Calculated properties

| Compound | Case | Method | Remark | Adsorption energy (negative if bound) [eV] |
|---|---|---|---|---|
| Al(NMe2)3 adsorbed on α-cristobalite SiO2(101) with 2.4 OSiMe3 and 2.4 OH per nm² | adsorbed without dissociation, 0.61/nm² | HSE06-D3//r2SCAN+rVV10 | not checked against measurements; distant slab atoms move, so it may depend on the cell's size; one of several forms of this termination; counts from the monomer, though the vapour can be largely dimers | -0.91 |
| GeH4 adsorbed on Si(100)-(2×1), with one F on each dimer atom | coverage 0.85 per nm², intact | ωB97M-V//r2SCAN+rVV10 | not checked against measurements | -0.28 |
| GaCl3 adsorbed on fluorinated α-Al2O3(0001), with 15.3 bridging F per nm² | coverage 0.73 per nm², intact | r2SCAN+rVV10 | not checked against measurements; counts from the monomer, though the vapour can be largely dimers | -0.39 |